With PET-OMAD-S (machine-learned potential), we obtain for monoclinic TaNbW2Si4C8 (Cm) a G_Hill of 70.23 GPa, a polycrystalline Young's modulus (Hill) of 190.1 GPa, a Poisson's ratio from the Hill-averaged bulk and shear moduli of 0.353, a longitudinal acoustic velocity (polycrystalline average) of 6.435 km s⁻¹, a transverse wave speed c_T in a polycrystalline solid of 3.066 km s⁻¹ and a θ_D from the mean sound velocity of 450.9 K.

Calculations on cubic CePd2In (Fm-3m) with optPBE-vdW yield a lowest zone-centre optic mode frequency (negative when imaginary) of 45.44 cm⁻¹.

Calculations on orthorhombic W3MoSe6Te2 (Pmm2) (under +4.5% shear between [010] and [001]) with optB88-vdW yield a direction-averaged hole mass m_h (harmonic mean) of 1.080 m_e.

Calculations on a sheet of Ge2S3Te (+1.6% biaxial strain in its plane) with DFT (PBEsol) (remark: doubtful) yield a workfunction of 5.37 eV.

With optB88-vdW, we obtain for tetragonal MgLaAgSn2 (I-4m2) an average DOS within approximately ±0.2 eV of the Fermi level of 0.611 states/eV per atom.

With r2SCAN meta-GGA, we obtain for HfZr2Pt2NiAl3 (Cm) an average DOS within approximately ±0.4 eV of the Fermi level of 0.412 states/eV per atom.

With DFT (PBEsol), we obtain for tetragonal ordered Sn0.5Ge0.5Se (P4/mmm) an E_f of -0.30 eV/atom.

Calculations on tetragonal CeCoSb2 (P4/nmm) with MS1 yield a calculated energy band gap of 0.00 eV.

With HSE06 hybrid DFT, we obtain for MoIn2SbO8 (Cmmm) a calculated energy band gap of 2.15 eV.

Calculations on monoclinic As2SO2 (C2) (under biaxial strain of +1.5% in the (001) plane) with DFT-LDA yield a direction-averaged hole mass m_h (harmonic mean) of 1.066 m_e.

Calculations on tetragonal PdNiAu6 (I4/mmm) (under biaxial strain of +1% in the (001) plane) with r2SCAN meta-GGA yield a mean atomic volume of 16.4 Å3/atom.

Calculations on NiAgCu2Al6 (P3m1) with r2SCAN meta-GGA yield an average DOS within approximately ±0.2 eV of the Fermi level of 0.260 states/eV per atom, a G_Hill of 66.13 GPa, a polycrystalline Young's modulus (Hill) of 167.5 GPa, a C11 of 212.3 GPa, a C12 of 84.51 GPa and a C13 of 55.63 GPa.